Formula  Case  Method  Remark  Result
an isolated pair of neutral Y and Ba atoms  lowest electronic state found, spin-unrestricted  scalar-relativistic CCSD(T)  unlike r2SCAN's  net number of unpaired spins (0.7 Å apart) 1; net number of unpaired spins (1.5 Å apart) 3; net number of unpaired spins (2.6 Å apart) 1
isolated Ni⁰–Ni⁰ atom pair  spin-polarized (unrestricted), lowest state found  scalar-relativistic LDA  unlike r2SCAN's  net number of unpaired spins (1 Å apart) 2; net number of unpaired spins (1.1 Å apart) 0.00; net number of unpaired spins (1.2 Å apart) 0.00; net number of unpaired spins (1.3 Å apart) 0.00
an isolated pair of neutral Ne and Co atoms  lowest electronic state found, spin-unrestricted  scalar-relativistic LDA  unlike r2SCAN's  net number of unpaired spins (1.5 Å apart) 1; net number of unpaired spins (1.6 Å apart) 1
an isolated pair of neutral Cl and Cs atoms  lowest electronic state found, spin-unrestricted  scalar-relativistic r2SCAN  -  net number of unpaired spins (0.7 Å apart) 2; net number of unpaired spins (0.8 Å apart) 2; net number of unpaired spins (0.9 Å apart) 2; net number of unpaired spins (1 Å apart) 2; net number of unpaired spins (1.1 Å apart) 2; net number of unpaired spins (1.2 Å apart) 2
neutral He atom interacting with a neutral Ru atom in vacuum  spin-polarized (unrestricted), lowest state found  scalar-relativistic r2SCAN  -  net number of unpaired spins (0.35 Å apart) 2; net number of unpaired spins (0.4 Å apart) 2; net number of unpaired spins (0.45 Å apart) 2; net number of unpaired spins (0.5 Å apart) 2; net number of unpaired spins (0.6 Å apart) 2; net number of unpaired spins (0.7 Å apart) 2
neutral Cr atom interacting with a neutral Br atom in vacuum  spin-polarized (unrestricted), lowest state found  scalar-relativistic CCSD(T)  unlike r2SCAN's  net number of unpaired spins (1.2 Å apart) 3; net number of unpaired spins (1.3 Å apart) 3; net number of unpaired spins (1.4 Å apart) 3
neutral Cs atom interacting with a neutral Hf atom in vacuum  spin-polarized (unrestricted), lowest state found  scalar-relativistic Hartree-Fock  unlike r2SCAN's  net number of unpaired spins (1.6 Å apart) 5
an isolated pair of neutral Cl and Mn atoms  lowest electronic state found, spin-unrestricted  scalar-relativistic MP2  unlike r2SCAN's  net number of unpaired spins (0.4 Å apart) 0.00; net number of unpaired spins (0.9 Å apart) 0.00; net number of unpaired spins (1 Å apart) 2
an isolated pair of neutral Co and Au atoms  lowest electronic state found, spin-unrestricted  scalar-relativistic Hartree-Fock  unlike r2SCAN's  net number of unpaired spins (1.3 Å apart) 4; net number of unpaired spins (1.4 Å apart) 4; net number of unpaired spins (1.5 Å apart) 4; net number of unpaired spins (1.6 Å apart) 4; net number of unpaired spins (1.8 Å apart) 4; net number of unpaired spins (2 Å apart) 4
neutral Kr atom interacting with a neutral Mo atom in vacuum  spin-polarized (unrestricted), lowest state found  scalar-relativistic Hartree-Fock  unlike r2SCAN's  net number of unpaired spins (0.3 Å apart) 0.00; net number of unpaired spins (1.1 Å apart) 4; net number of unpaired spins (1.2 Å apart) 4; net number of unpaired spins (1.3 Å apart) 4; net number of unpaired spins (1.8 Å apart) 6; net number of unpaired spins (2 Å apart) 6
neutral Cr atom interacting with a neutral Tc atom in vacuum  spin-polarized (unrestricted), lowest state found  scalar-relativistic r2SCAN  -  net number of unpaired spins (1.2 Å apart) 1; net number of unpaired spins (1.3 Å apart) 1; net number of unpaired spins (1.4 Å apart) 1; net number of unpaired spins (1.5 Å apart) 1
neutral Be atom interacting with a neutral Ca atom in vacuum  spin-polarized (unrestricted), lowest state found  scalar-relativistic LDA  unlike r2SCAN's  net number of unpaired spins (0.125 Å apart) 2; net number of unpaired spins (0.25 Å apart) 0.00; net number of unpaired spins (0.3 Å apart) 0.00; net number of unpaired spins (0.45 Å apart) 0.00; net number of unpaired spins (2.6 Å apart) 0.00
neutral O atom interacting with a neutral Mo atom in vacuum  spin-polarized (unrestricted), lowest state found  scalar-relativistic r2SCAN  -  net number of unpaired spins (1 Å apart) 2; net number of unpaired spins (1.1 Å apart) 2; net number of unpaired spins (1.2 Å apart) 2; net number of unpaired spins (1.3 Å apart) 2; net number of unpaired spins (1.4 Å apart) 2; net number of unpaired spins (1.5 Å apart) 4
neutral As atom interacting with a neutral Cd atom in vacuum  spin-polarized (unrestricted), lowest state found  scalar-relativistic LDA  unlike r2SCAN's  net number of unpaired spins (0.35 Å apart) 3; net number of unpaired spins (2.4 Å apart) 1
neutral Ar atom interacting with a neutral Rh atom in vacuum  spin-polarized (unrestricted), lowest state found  scalar-relativistic r2SCAN  spin-contaminated, so the true ground state's may differ  net number of unpaired spins (2.4 Å apart) 1
an isolated pair of neutral H and Si atoms  lowest electronic state found, spin-unrestricted  scalar-relativistic r2SCAN  -  net number of unpaired spins (1.2 Å apart) 1